First-principles data

formula  system  method  remark  initial-state O 1s binding-energy shift (relative to its element's mean in the defect-free film) [eV]  initial-state O 1s binding-energy shift (relative to the same atom without the defect) [eV]
amorphous InGaZnO4 of low density (5.24 g/cm³)  O atom (bonded to 1 In, 1 Ga and 2 Zn; 3.57 Å from the defect) at interstitial H (charge -1; as H on metal; nearest metals Zn at 1.6 Å, Zn at 2.6 Å, Ga at 2.7 Å, Zn at 3.1 Å and In at 3.1 Å)  DFT (r2SCAN)  not checked against measurements; a learned potential made the glass; usually not the lowest form at this charge; without the cell's charged background, about 0.2 eV higher per unit of positive charge; with the core hole its sign may differ  -0.47  -0.14
amorphous In-Ga-Zn oxide (In:Ga:Zn = 2:1:2)  O atom (bonded to 3 In; 3.44 Å from the defect) at interstitial H (charge +1; as a hydroxyl; nearest metals In at 2.5 Å, Zn at 2.7 Å, In at 2.8 Å, Ga at 2.9 Å and In at 3.1 Å)  DFT (r2SCAN)  not checked against measurements; a learned potential made the glass; without the cell's charged background, about 0.2 eV higher per unit of positive charge; with the core hole its sign may differ  -0.29  0.01
amorphous phase of In-Ga-Zn-O with 5:1:6 cation stoichiometry  O atom (bonded to 1 In, 1 Ga and 1 Zn; 2.95 Å from the defect) at an O vacancy (charge 0; the missing O was bonded to 2 In and 2 Zn; nearest metals In at 1.4 Å, Zn at 2.2 Å, Zn at 2.6 Å, Zn at 2.6 Å and In at 2.7 Å)  DFT (r2SCAN)  not checked against measurements; a learned potential made the glass; with the core hole its sign may differ  0.17  0.26
amorphous In-Ga-Zn oxide (In:Ga:Zn = 2:2:1)  O atom (bonded to 1 In, 1 Ga and 1 Zn; 3.85 Å from the defect) at interstitial H (charge +1; as a hydroxyl; nearest metals In at 2.3 Å, In at 2.6 Å, In at 2.7 Å, In at 2.7 Å and Ga at 3.0 Å)  DFT (r2SCAN)  not checked against measurements; a learned potential made the glass; includes a lasting rearrangement of the glass; without the cell's charged background, about 0.2 eV higher per unit of positive charge; with the core hole its sign may differ  -0.70  -0.08